Calculated properties

| formula | symmetry | method | DOS within ~0.2 eV of EF [states/eV per atom] |
|---|---|---|---|
| monoclinic In₃GaNSb₃ | Pm | r2SCAN | 0.111 |
| orthorhombic ZrTa₃Al₂ | Fmm2 | PBEsol | 0.489 |